At the rev-vdW-DF2 level, Rh(110) with one Rh atom 1.2 Å below the surface replaced by Pt shows a height of Pt above the clean surface's top atoms of -1.16 Å, a displacement of Pt from the lattice site of 0.04 Å, a distance from Pt to the nearest Rh of 2.64 Å, a Bader charge of Pt of -0.26 e and a largest displacement of a host atom of 0.04 Å. At the rev-vdW-DF2 level, a single Pt_Si defect 4.5 Å beneath the Si-terminated IrSi(011) surface (b < a < c setting) (remark: a whole plane shifted sideways, so it may depend on the slab's size) shows a height of Pt above the clean surface's top atoms of -4.44 Å, a displacement of Pt from the lattice site of 0.59 Å, a distance from Pt to the nearest Ir of 2.56 Å, a distance from Pt to the nearest Si of 2.69 Å, a Bader charge of Pt of -0.26 e and a largest displacement of a host atom of 0.74 Å.